Simulation summary

## AgAlSe2(103) on CuGaTe2(103)
r2SCAN+rVV10 with dielectric-dependent hybrid r2SCAN band edges results
remark: not checked against measurements
hole barrier from the film into the substrate: -1.51 eV
electron barrier from the substrate into the film: 0.14 eV

## HoHg(100)/HfO2(010) (Pbca) interface
r2SCAN+rVV10 results
shortest nearest-neighbor distance across the interface: 2.23 angstrom
interface dipole Δ: -0.22 eV

## Ga0.8125In0.1875As/AlP0.4375As0.5625 heterojunction grown on GaAs(001)
HSE06 + SOC results
electron barrier from the first layer into the second layer: 0.077 eV
hole barrier from the first layer into the second layer: 0.802 eV
computed Eg(first layer): 1.035 eV
computed Eg(second layer): 1.914 eV

## 4H-SiC/amorphous Mg2Y2O5 interface
r2SCAN with hybrid band edges results
remark: a learned potential made the glass; this method failed a lab check: barrier for electrons
electron injection barrier: 0.006 eV

## NbC contact to InAs(110)
r²SCAN results
interface energy per unit area: 1.01 J m⁻²

## C2/m As2Te3(100) on P63/m Ba4Ta2O9(0001)
r2SCAN+rVV10 with HSE06 band edges results
hole barrier from the film into the substrate: 1.28 eV
electron barrier from the substrate into the film: -3.65 eV

## BP(110)/NdRhO3(100) interface
r2SCAN+rVV10 results
ideal work of separation: 3.27 J m⁻²
shortest nearest-neighbor distance across the interface: 1.42 angstrom
interface dipole Δ: 1.17 eV

## NbB2 contact to Cd2SeTe(001)
r2SCAN with HSE06 band edges results
remark: this method failed a lab check: a barrier's change between two contacts on one III–V crystal; this method failed a lab check: a barrier's change between two nitrides or other such compounds on Si or Ge
electron Schottky barrier: -0.22 eV
hole Schottky barrier: 1.31 eV

## vertical MoSi2N4/ZrSeS heterostructure of monolayers
HSE06 with r2SCAN's spin-orbit shift results
computed Eg(bottom layer): 1.376 eV
computed Eg(top layer): 2.396 eV

## amorphous SiO2 covered by MgW
r2SCAN with HSE06 band edges results
remark: a learned potential made the glass; doubtful
hole Schottky barrier: 5.904 eV

## P6/mmm CoSn(10-10) on I-42d AgGaSe2(110)
r2SCAN+rVV10 results
shortest nearest-neighbor distance across the interface: 2.30 angstrom
interface dipole Δ: -0.59 eV

## Ta5Si3 contact to 3C-SiC(100)
r²SCAN results
interface energy per unit area: 1.79 J m⁻²

## Cu3Au(111) bonded to C(111) (diamond structure)
r2SCAN+rVV10 results
remark: this method failed its lab check
ideal work of separation: 1.23 J m⁻²
work of adhesion (capped at twice the metal surface energy): 1.23 J m⁻²
Young–Dupré contact angle: 104 °

## ErSb contact to ZnS(110)
r2SCAN with HSE06 band edges results
remark: this method failed a lab check: a barrier's change between two contacts on one III–V crystal; this method failed a lab check: a barrier's change between two nitrides or other such compounds on Si or Ge; 4f levels left out
electron Schottky barrier: 1.82 eV
hole Schottky barrier: 1.54 eV

## Pt contact to ZnO(000-1)
r²SCAN results
interface energy per unit area: 1.40 J m⁻²

## CoSi2 contact to ZnO(0001)
r2SCAN with HSE06 band edges results
remark: this method failed its lab check
electron Schottky barrier: -0.90 eV
hole Schottky barrier: 3.40 eV

## Nb6C5(021)/tetragonal PbTiO3(100) interface
r2SCAN+rVV10 results
shortest nearest-neighbor distance across the interface: 2.02 angstrom
interface dipole Δ: -0.09 eV

## CuTe contact to β-Ga2O3(001)
r²SCAN results
interface energy per unit area: 1.52 J m⁻²

## ZrGeTe4(010)/InGaSb2(100) [zincblende (110)] interface
r2SCAN+rVV10 results
ideal work of separation: 0.21 J m⁻²
shortest nearest-neighbor distance across the interface: 2.78 angstrom
interface dipole Δ: 0.28 eV

## Cu(111) on Ti2N(101) (anti-rutile structure)
r2SCAN+rVV10 results
ideal work of separation: 2.84 J m⁻²
work of adhesion (capped at twice the metal surface energy): 2.84 J m⁻²
Young–Dupré contact angle: 58 °
equilibrium interfacial distance d0: 2.06 angstrom

## Fm-3m ZrO2(110), distorted by relaxation, on Fm-3m TiC(100)
r2SCAN+rVV10 results
remark: this method missed its lab check
bulk static dielectric constant of the film material along the film normal: 37.8
optical permittivity ε_opt of the film material (bulk crystal, along the film normal): 5.33

## PtAl2 contact to ZnSe(001)
r²SCAN results
interface energy per unit area: 0.89 J m⁻²

## Pm-3m TmIn3(100) on Fm-3m Rb2PbCl6(100)
r2SCAN+rVV10 results
remark: this method failed a lab check: work of separation
ideal work of separation: 0.35 J m⁻²

## Si→Sb substitution at the WSi2(110)/Si(111) junction interface, 1.95×10¹⁴ per cm²
r²SCAN results
remark: a nearly equal site gives another shift; the contact is strongly strained; an idealized interface; this method failed its lab check
ΔE vs. main interface site (Si site, Si interior): 0.63 eV
relative energy ΔE (Si site, Si atomic layer 6, main interface site = 0): 0.57 eV
energy at the substitutional site in the third Si atomic layer relative to the main interface site: 0.26 eV
site energy when replacing a host atom in the second silicon atomic layer, with the main interface site taken as zero: 0.00 eV
site energy w.r.t. the main interface site (substitutional, 1st Si atomic layer): 0.06 eV
E_rel (Si site, WSi2 interior, main interface site = 0): 2.71 eV

## I4/mmm Pt2Si(100) on P-4m2 InGaAs2(100) [zincblende (110)]
r2SCAN+rVV10 results
shortest nearest-neighbor distance across the interface: 2.44 angstrom
interface dipole Δ: 1.00 eV

## Ca5Sb3 on 4H-SiC(0001)
r²SCAN results
interface energy per unit area: 1.88 J m⁻²

## amorphous SiO2/largely crystalline HfO2 with an oxide layer of 75% Gd and 25% Ra
r2SCAN with HSE06's opening results
remark: a learned potential made the glass; 4f levels left out
computed electronic band gap of the slab model: 4.815 eV

## substitutional Sc on the Ti site at the Ti3SiC2(0001)/4H-SiC(0001) interface, 3.05×10¹⁴ per cm²
HSE results
remark: an idealized interface; the same calculation in r2SCAN failed its lab check on Si and Ge
E(Ti site, 1st atomic layer of Ti3SiC2) − E(main interface site): 0.00 eV
E_rel (Ti site, Ti3SiC2 interior, main interface site = 0): -0.10 eV

## Cmcm TiSi2(001) on I41/amd ScVO4(101)
r2SCAN+rVV10 results
shortest nearest-neighbor distance across the interface: 1.76 angstrom
interface dipole Δ: 0.95 eV

## ScPt(110)/Ca3PN(110) interface
r2SCAN+rVV10 results
remark: this method failed a lab check: work of separation
ideal work of separation: 1.22 J m⁻²

## CdSnAs2(110)/ZnTe(110) interface
r2SCAN+rVV10 results
work of separation W_sep: 1.06 J m⁻²
distance between the closest film and substrate atoms: 2.39 angstrom
interface dipole Δ: -0.03 eV

## Al0.5In0.5As/Ga0.4375In0.5625As heterojunction grown on InP(110)
HSE06 + SOC results
electron barrier from the first layer into the second layer: -0.528 eV
hole barrier from the first layer into the second layer: -0.284 eV
computed Eg(first layer): 1.420 eV
computed Eg(second layer): 0.608 eV